Computed values

crystal, case, functional, remark, result
a-SiO2 with a surface OH coverage of 4.1 per nm², "reaction O-H* + AlMe2(OiPr) → O-AlMe2* + iPrOH (AlMe2(OiPr) = isopropoxodimethylaluminium) at a full inhibitor layer of acetic acid (bound by AcOH + OH* → C2H3O2* + H2O; 3.4 per nm²), 1.45 nm² supercell", rev-vdW-DF2//r2SCAN+rVV10, not checked against measurements; one patch of a glass that a learned potential made; the slab has a lower form, transition-state energy (relative to the separated reactants) -0.37 eV; activation barrier (from the adsorbed state) 0.89 eV; reaction energy (from the separated reactants to the adsorbed products) -0.98 eV; reaction energy (from the separated reactants to the separated products) -0.59 eV
amorphous Si3N4 with surface densities of 4.3 NH2 and 4.3 NH per nm², "reaction [C2H2N3]* + HfCl4 → Cl* + [C2H2N3]HfCl3 at a full inhibitor layer of 1,2,4-triazole (bound by triazole + NH2* → C2H2N3* + NH3; 3.4 per nm²), 1.16 nm² supercell", HSE06-D3(BJ)//r2SCAN+rVV10, not checked against measurements; its edge-sharing tetrahedra may be unusually reactive; one patch of a glass that a learned potential made; the slab has a lower form, transition-state energy (relative to the separated reactants) 0.59 eV; activation barrier (from the adsorbed state) 2.19 eV; reaction energy (from the separated reactants to the adsorbed products) -0.78 eV; reaction energy (from the separated reactants to the separated products) 0.16 eV
bare Ru(0001), "reaction Ru(chd)(CO)3 → Ru(chd)(CO)3* (between the inhibitors; Ru(chd)(CO)3 = tricarbonyl(1,3-cyclohexadiene)ruthenium) at a full inhibitor layer of trimethoxy(propyl)silane (bound by Si(nPr)(OMe)3 → SiC6H15O3* + ½ H2; 1.9 per nm²), 1.57 nm² cell", r2SCAN+rVV10, "not checked against measurements; the inhibitors move aside, over an unknown barrier; the top may be a constrained point on the way into the layer", transition-state energy (relative to the separated reactants) 0.57 eV; activation barrier (from the adsorbed state) 1.27 eV